Calculated properties

formula, space group, case, method, result
Mn2Pt5Co, P3m1, +1.5% biaxial strain in the (0001) plane, MS0, density of states within about 0.2 eV of the Fermi level 0.726 states/eV per atom; spin polarisation near the Fermi level 33.41 %; largest spin moment on one atom 3.996 μB
ordered Zr0.5Ti0.5PtPd2, "P4/mmm, tetragonal", -, WC, density of states within about 0.2 eV of the Fermi level 0.382 states/eV per atom